Q: What does HSE06 ΔSCF on r2SCAN+rVV10 geometries give for an O atom (bonded to F and 2 Al of the surface) of reacted atomic O (turned into FO (with F from the slab, on Al)) on F-terminated α-Al2O3(0001) with a bridging F coverage of 15.3 nm⁻² (coverage 0.73 × 10¹⁴ cm⁻²) (remark: its lab check passed, but had no case like this; other products may be lower; less sure, as electrons probably drifted into a level that the hole pulls down)?
A: The O 1s core-level binding energy (CLBE, from the surface's pre-adsorption vacuum level, aligned to one measured peak) is 540.79 eV and the O 1s chemical shift referenced to the substrate's own O 1s line is 2.53 eV.

Q: What does r2SCAN ΔSCF on r2SCAN+rVV10 geometries give for an O atom (in N2O; bonded to N, and to Si of the surface) of reacted N2O (turned into CH3N2O (with CH3 from the slab, on Si)) on trimethylsilylated α-cristobalite SiO2(101) (2.4 OSiMe3/nm², 2.4 OH/nm²) (coverage 0.61 × 10¹⁴ cm⁻²) (remark: its lab check passed, but had no case like this; one of several forms of this termination; other products may be lower)?
A: The O 1s core-level binding energy (CLBE, from the surface's pre-adsorption vacuum level, aligned to one measured peak) is 537.43 eV, the O 1s chemical shift referenced to the substrate's own O 1s line is 0.16 eV, the O 1s XPS shift due to initial-state effects, measured from the substrate's own peak is 0.61 eV and the relaxation contribution to the O 1s chemical shift with respect to the substrate peak is -0.45 eV.

Q: What does PBEsol ΔSCF on r2SCAN+rVV10 geometries give for an O atom (in C2H7OSi; bonded to H and Si, and to Hf of the surface) of the adsorbed product of the step O-SiMe2(NMe2)* + H2O → O-SiMe2(OH)* + HNMe2 (earlier: SiMe2(NMe2)2 binds at O-H and loses NMe2 as HNMe2) on hydroxylated (-111) surface of monoclinic HfO2 with 2.3 terminal and 2.3 bridging OH groups per nm² (coverage 0.76 × 10¹⁴ cm⁻²) (remark: its lab check passed, but had no case like this; the product may have lower forms)?
A: The O 1s core-level binding energy (CLBE, from the surface's pre-adsorption vacuum level, aligned to one measured peak) is 538.19 eV and the O 1s chemical shift referenced to the substrate's own O 1s line is 2.84 eV.